Simulation summary

| Compound | Space group | Case | Theory | Remark | Result |
|---|---|---|---|---|---|
| MgTiAu4 | P4/mmm | (110) surface, 9.6 Å film | r2SCAN | - | γ$_{surf}$ 1.1 J/m² |
| spinel HgCr$_2$O$_4$ | - | Zn$_{\mathrm{Hg}}$, 1/4 substitution | r2SCAN | - | energy of substitution -2.8 eV |
| BaMg$_2$As$_2$O$_8$ | No. 148 | V$_{\mathrm{Ba}}^{0}$, 52-site supercell, all Δμ = 0 relative to the elemental phases | HSE06 | doubtful: it includes the strain energy of another functional's geometry | ΔE$_f$ 12.6 eV |
| CdGaSbTe | No. 160 | - | PBEsol | - | bulk modulus 46 GPa |
| NiAgCu$_2$ | No. 160 | (11$\bar{2}$0) face, thickness t = 3.9 Å | r2SCAN | - | γ$_{surf}$ 1.5 J/m² |
| Pt$_4$SSe$_4$Te$_3$ | No. 6 | - | rev-vdW-DF2 | - | electronic density of states near the Fermi level (within about 0.4 eV) 0.301 states/eV per atom |
| Nb5W | Cmmm | neutral W-on-Nb antisite (next to 8 Nb), 24-atom cell | r2SCAN+D3(BJ)-ATM | - | electronic density of states near the Fermi level (within about 0.4 eV) 1.115 states/eV per atom |
| PtAgF$_4$ | No. 69 | - | vdW-DF-cx | - | electronic density of states near the Fermi level (within about 0.4 eV) 1.020 states/eV per atom |
| In$_6$P$_2$As$_3$Sb | No. 10 | (110) face, thickness t = 3.4 Å | r2SCAN | - | VBM depth below vacuum 4.7 eV |
| HfPt2S3Se3 | Cm | sheet, 2 layers | SCAN+rVV10 | doubtful | CBM depth below vacuum 5.0 eV |
| super-Cmcm InSb | - | Ti$_{\mathrm{In}}$ (site 1 of 2), 1/12 substitution | HSE06 | - | electronic density of states near the Fermi level (within about 0.4 eV) 0.329 states/eV per atom |
| Ta5Mo3 | P4/mmm | (110) surface, 11.4 Å film | BEEF-vdW | - | electronic density of states near the Fermi level (within about 0.2 eV) 0.802 states/eV per atom |
| WB | - | (100)-oriented slab, thickness t ≈ 10 Å | SG4 | - | electronic density of states near the Fermi level (within about 0.2 eV) 0.434 states/eV per atom |
| MgZn3Cd6S2Te8 | P1 | - | PET-MAD-S 1.6 (machine-learned potential) | - | bulk modulus 43 GPa |
| NbMoSe2Te2 | P-6m2 | neutral Mo-on-Te antisite, 24-atom cell, from the pure elements | LDA | doubtful: it includes the strain energy of another functional's geometry | ΔE$_f$ 4.0 eV |
| Sn5Ge7 | P3 | B substituting for Ge (next to 4 Sn), 1 in 21 | vdW-DF2 | - | electronic density of states near the Fermi level (within about 0.4 eV) 0.143 states/eV per atom |
| V6TeSe | Pm-3 | - | RPA@r2SCAN | - | E$_f$ -0.2 eV/atom |
| Ir3RhAl6 | P3m1 | neutral Ir vacancy (site 2 of 3), 30-atom cell | vdW-DF2 | - | electronic density of states near the Fermi level (within about 0.4 eV) 0.468 states/eV per atom |
| NbVW | No. 74 | v$_{\mathrm{W}}^{0}$, 36-site supercell, all Δμ = 0 relative to the elemental phases | SevenNet-l3i5 (machine-learned potential) | - | ΔE$_f$ 2.5 eV |
| RuPd$_7$ | No. 225 | Ni$_{\mathrm{Ru}}$, 1/4 substitution | PBEsol | - | unit-cell edge length a 7.707 Å; mean dopant–neighbour distance over the 12 closest atoms 2.726 Å; relative change in volume per atom -0.473 % |
| In$_2$Ga$_2$STe$_5$ | No. 8 | (010) face, thickness t = 4.2 Å | PBEsol | - | γ$_{surf}$ 0.2 J/m² |
| AgTlS | No. 62 | (010) face, thickness t = 6.5 Å | MS0 | - | calculated E$_{gap}$ 1.1 eV |
| Ba2Cu2Cd2S5 | C2/m | (100) surface, 13.2 Å film | optB88-vdW | - | CBM depth below vacuum 2.9 eV |
| CoPd$_5$ | No. 65 | (100) face, thickness t = 3.8 Å | HSE03 | - | work function Φ 4.8 eV |